Computed values

- monoclinic hafnium dioxide (P2_1/c, #14), Br dopant on an O site (Br_O), on the O site with 3 Hf neighbours at a mean 2.08 Å, net spin 1 μB at charge 0 and 0 μB at charge -1: r²SCAN (remark: one charge would lose its carrier to a band; from an extrapolated curve; such barriers missed their lab check, and real ones can be far lower) electron capture barrier from Marcus theory (initial charge state 0) 0.13 eV
- diamond cubic Si (Fd-3m), C on Si's site next to interstitial Cu, net spin 0 μB at charge +1 and 1 μB at charge 0: r²SCAN (remark: one charge is never the lowest (negative U); the pair isn't bound at some charges; such barriers missed their lab check, and real ones can be far lower) electron capture barrier from Marcus theory (initial charge state +1) 0.15 eV
- 4H-silicon carbide, Cl–vacancy complex (Cl_C–Vac_C), on the hexagonal site of C and the hexagonal site of C, net spin 1 μB at charge +2 and 0 μB at charge +1, in a metastable form at charge +2: HSE (remark: such barriers missed their lab check, and real ones can be far lower) electron capture barrier from Marcus theory (initial charge state +2) 0.88 eV, classical barrier to hole trapping by the defect in charge state +1, from configuration-coordinate curves 0.63 eV, Marcus activation energy for hole capture by the defect in charge state +1 0.33 eV
- β-Si3N4 (P63/m), N on Si's site, net spin 1 μB at charge -4 and 0 μB at charge -5: HSE (remark: one charge is never the lowest (negative U); the same atoms are lower as another defect; an unsure charge correction; other motions may carry the capture; the carrier moves to other atoms on the way, and a lower barrier may exist; such barriers missed their lab check, and real ones can be far lower) Marcus activation energy for hole capture by the defect in charge state -5 1.91 eV